Simulation summary

Compound & Space group & Functional & Result \\
\hline
Zn$_{5}$Rh$_{6}$Ti & #65 & r2SCAN meta-GGA & interband contribution to ε$_{2}$ at 3 eV 17; interband contribution to ε$_{2}$ at 5 eV 7.4 \\
Fe6GeSi & P4/mmm & r2SCAN meta-GGA & interband contribution to ε$_{2}$ at 3 eV 14; interband contribution to ε$_{2}$ at 5 eV 6.8 \\
La2IrPt & P21/m & r2SCAN meta-GGA & interband contribution to ε$_{2}$ at 0.5 eV 19; interband contribution to ε$_{2}$ at 0.75 eV 12; interband contribution to ε$_{2}$ at 1 eV 11; interband contribution to ε$_{2}$ at 1.25 eV 14; interband contribution to ε$_{2}$ at 1.5 eV 20; interband contribution to ε$_{2}$ at 2 eV 25 \\
Bi$_{2}$PdBa & #63 & r²SCAN+rVV10 & interband contribution to ε$_{2}$ at 0.5 eV 48; interband contribution to ε$_{2}$ at 0.75 eV 36; interband contribution to ε$_{2}$ at 1 eV 24; interband contribution to ε$_{2}$ at 1.25 eV 17; interband contribution to ε$_{2}$ at 1.5 eV 15; interband contribution to ε$_{2}$ at 2 eV 12 \\
SrRh2Zn9 & I41/amd & r2SCAN meta-GGA & interband contribution to ε$_{2}$ at 0.5 eV 130; interband contribution to ε$_{2}$ at 0.75 eV 76; interband contribution to ε$_{2}$ at 1 eV 44; interband contribution to ε$_{2}$ at 1.25 eV 29; interband contribution to ε$_{2}$ at 1.5 eV 23; interband contribution to ε$_{2}$ at 2 eV 16 \\
AuMg$_{2}$Ge & #59 & r2SCAN meta-GGA & interband contribution to ε$_{2}$ at 0.5 eV 95; interband contribution to ε$_{2}$ at 0.75 eV 89; interband contribution to ε$_{2}$ at 1 eV 66; interband contribution to ε$_{2}$ at 1.25 eV 42; interband contribution to ε$_{2}$ at 1.5 eV 29; interband contribution to ε$_{2}$ at 2 eV 17 \\
AlGa$_{4}$Cu$_{3}$Y$_{2}$ & #115 & r2SCAN meta-GGA & interband contribution to ε$_{2}$ at 0.5 eV 55; interband contribution to ε$_{2}$ at 0.75 eV 32; interband contribution to ε$_{2}$ at 1 eV 21; interband contribution to ε$_{2}$ at 1.25 eV 18; interband contribution to ε$_{2}$ at 1.5 eV 18; interband contribution to ε$_{2}$ at 2 eV 17 \\
InNb$_{4}$Ta & #12 & r2SCAN meta-GGA & interband contribution to ε$_{2}$ at 0.5 eV 112; interband contribution to ε$_{2}$ at 0.75 eV 70; interband contribution to ε$_{2}$ at 1 eV 44; interband contribution to ε$_{2}$ at 1.25 eV 38; interband contribution to ε$_{2}$ at 1.5 eV 30; interband contribution to ε$_{2}$ at 2 eV 23 \\
Al$_{2}$ZnPt$_{9}$ & #123 & r2SCAN meta-GGA & interband contribution to ε$_{2}$ at 3 eV 14; interband contribution to ε$_{2}$ at 5 eV 6.0 \\
Bi$_{4}$ZrSc$_{3}$ & #65 & r²SCAN+rVV10 & interband contribution to ε$_{2}$ at 0.5 eV 11; interband contribution to ε$_{2}$ at 0.75 eV 13; interband contribution to ε$_{2}$ at 1 eV 12; interband contribution to ε$_{2}$ at 1.25 eV 14; interband contribution to ε$_{2}$ at 1.5 eV 14; interband contribution to ε$_{2}$ at 2 eV 18 \\
Sc3Hf3TaN8 & R-3m & r2SCAN meta-GGA & interband contribution to ε$_{2}$ at 0.5 eV 2.6; interband contribution to ε$_{2}$ at 0.75 eV 1.0; interband contribution to ε$_{2}$ at 1 eV 4.6; interband contribution to ε$_{2}$ at 1.25 eV 3.1; interband contribution to ε$_{2}$ at 1.5 eV 1.2; interband contribution to ε$_{2}$ at 2 eV 0.45 \\
Al$_{2}$AgLa & #63 & r2SCAN meta-GGA & interband contribution to ε$_{2}$ at 0.5 eV 49; interband contribution to ε$_{2}$ at 0.75 eV 24; interband contribution to ε$_{2}$ at 1 eV 21; interband contribution to ε$_{2}$ at 1.25 eV 21; interband contribution to ε$_{2}$ at 1.5 eV 18; interband contribution to ε$_{2}$ at 2 eV 16 \\
Al$_{3}$PtY$_{2}$ & #166 & r2SCAN meta-GGA & interband contribution to ε$_{2}$ at 3 eV 9.0; interband contribution to ε$_{2}$ at 5 eV 11 \\
AlMnV$_{2}$ & #71 & r2SCAN meta-GGA & interband contribution to ε$_{2}$ at 3 eV 20; interband contribution to ε$_{2}$ at 5 eV 8.4 \\
Pt$_{6}$Rh$_{2}$Mo & #136 & r2SCAN meta-GGA & interband contribution to ε$_{2}$ at 3 eV 17; interband contribution to ε$_{2}$ at 5 eV 5.8 \\
Au$_{2}$CuMn & #123 & r2SCAN meta-GGA & interband contribution to ε$_{2}$ at 0.5 eV 37; interband contribution to ε$_{2}$ at 0.75 eV 28; interband contribution to ε$_{2}$ at 1 eV 18; interband contribution to ε$_{2}$ at 1.25 eV 10; interband contribution to ε$_{2}$ at 1.5 eV 6.5; interband contribution to ε$_{2}$ at 2 eV 7.5 \\
Ir$_{2}$ZrMg & #225 & r2SCAN meta-GGA & interband contribution to ε$_{2}$ at 3 eV 12; interband contribution to ε$_{2}$ at 5 eV 13 \\
AlV$_{2}$Sb$_{3}$ & #115 & r2SCAN meta-GGA & interband contribution to ε$_{2}$ at 3 eV 23; interband contribution to ε$_{2}$ at 5 eV 17 \\
Al$_{3}$IrY$_{3}$Ge$_{2}$ & #189 & r2SCAN meta-GGA & interband contribution to ε$_{2}$ at 3 eV 17; interband contribution to ε$_{2}$ at 5 eV 9.2 \\
HfPt9Ga2 & P4/mmm & r2SCAN meta-GGA & interband contribution to ε$_{2}$ at 3 eV 20; interband contribution to ε$_{2}$ at 5 eV 10 \\
Al$_{12}$Cu$_{7}$La$_{2}$ & #147 & r2SCAN meta-GGA & interband contribution to ε$_{2}$ at 3 eV 14; interband contribution to ε$_{2}$ at 5 eV 6.1 \\
Sr3In2Sn9 & Immm & r2SCAN meta-GGA & interband contribution to ε$_{2}$ at 0.5 eV 100; interband contribution to ε$_{2}$ at 0.75 eV 71; interband contribution to ε$_{2}$ at 1 eV 54; interband contribution to ε$_{2}$ at 1.25 eV 40; interband contribution to ε$_{2}$ at 1.5 eV 34; interband contribution to ε$_{2}$ at 2 eV 26 \\
YScNiCu & Amm2 & r2SCAN meta-GGA & interband contribution to ε$_{2}$ at 3 eV 11; interband contribution to ε$_{2}$ at 5 eV 6.1 \\
Rh$_{5}$NiTa$_{6}$ & #71 & r2SCAN meta-GGA & interband contribution to ε$_{2}$ at 3 eV 17; interband contribution to ε$_{2}$ at 5 eV 13 \\
CaMgPd & Pnma & r2SCAN meta-GGA & interband contribution to ε$_{2}$ at 0.5 eV 71; interband contribution to ε$_{2}$ at 0.75 eV 53; interband contribution to ε$_{2}$ at 1 eV 33; interband contribution to ε$_{2}$ at 1.25 eV 24; interband contribution to ε$_{2}$ at 1.5 eV 22; interband contribution to ε$_{2}$ at 2 eV 10 \\
Al$_{3}$Cu$_{10}$ & #176 & r2SCAN meta-GGA & interband contribution to ε$_{2}$ at 3 eV 6.1; interband contribution to ε$_{2}$ at 5 eV 6.8 \\
Zn$_{2}$Ni$_{3}$Mo & #123 & r2SCAN meta-GGA & interband contribution to ε$_{2}$ at 0.5 eV 69; interband contribution to ε$_{2}$ at 0.75 eV 55; interband contribution to ε$_{2}$ at 1 eV 46; interband contribution to ε$_{2}$ at 1.25 eV 32; interband contribution to ε$_{2}$ at 1.5 eV 28; interband contribution to ε$_{2}$ at 2 eV 23 \\
Pd$_{2}$CuTe$_{4}$ & #12 & r2SCAN meta-GGA & interband contribution to ε$_{2}$ at 0.5 eV 92; interband contribution to ε$_{2}$ at 0.75 eV 49; interband contribution to ε$_{2}$ at 1 eV 47; interband contribution to ε$_{2}$ at 1.25 eV 42; interband contribution to ε$_{2}$ at 1.5 eV 29; interband contribution to ε$_{2}$ at 2 eV 11 \\
Pt$_{2}$Mg$_{4}$LaBa & #38 & r2SCAN meta-GGA & interband contribution to ε$_{2}$ at 3 eV 9.2; interband contribution to ε$_{2}$ at 5 eV 4.7 \\
Sc3AgGa2 & P-3m1 & r2SCAN meta-GGA & interband contribution to ε$_{2}$ at 3 eV 13; interband contribution to ε$_{2}$ at 5 eV 8.6 \\
Cu$_{5}$MgSc$_{4}$ & #123 & r2SCAN meta-GGA & interband contribution to ε$_{2}$ at 0.5 eV 76; interband contribution to ε$_{2}$ at 0.75 eV 30; interband contribution to ε$_{2}$ at 1 eV 17; interband contribution to ε$_{2}$ at 1.25 eV 11; interband contribution to ε$_{2}$ at 1.5 eV 9.6; interband contribution to ε$_{2}$ at 2 eV 8.8 \\
La$_{6}$Ge$_{2}$Te$_{3}$S & #12 & r²SCAN+rVV10 & interband contribution to ε$_{2}$ at 0.5 eV 6.6; interband contribution to ε$_{2}$ at 0.75 eV 3.5; interband contribution to ε$_{2}$ at 1 eV 3.4; interband contribution to ε$_{2}$ at 1.25 eV 7.4; interband contribution to ε$_{2}$ at 1.5 eV 8.9; interband contribution to ε$_{2}$ at 2 eV 6.4 \\